Crystal & Symmetry & Theory & Remark & Energy of mixing from CdHgSe2 and CdZnSe2 in the Pmn21 structure [meV/atom] \\
\hline
ordered Cd0.5Zn0.125Hg0.375Se & Cm, No. 8 & r2SCAN & doubtful: it includes the strain energy of another functional's geometry & 3.407 \\